Computed values

Compound; Functional; Remark; Thermochemical threshold at 0 K [eV]
electron-induced fragmentation of gas-phase WO into O⁺, a neutral tungsten atom and 2 outgoing electrons; B2GP-PLYP-D3(BJ)//ωB97X-D3(BJ); "not checked against measurements; includes a large, rough spin-orbit shift; a ground state's spin is unsure"; 21.28
reaction Si(SiH3)3(g) + e⁻ → Si(SiH3)2⁻(g) + SiH3⁺(g) + e⁻; PBE0-D3(BJ)//ωB97X-D3(BJ); not checked against measurements; 8.87
the gas-phase dissociative electron attachment e⁻ + TeH(OMe) → Te(OMe) + H⁻; r2SCAN-D4//ωB97X-D3(BJ); not checked against measurements; 1.87
gas-phase dissociative electron attachment e⁻ + TiCl3(NEtMe) → TiCl3⁻ + NEtMe; ωB97M-V//ωB97X-D3(BJ); not checked against measurements; 0.72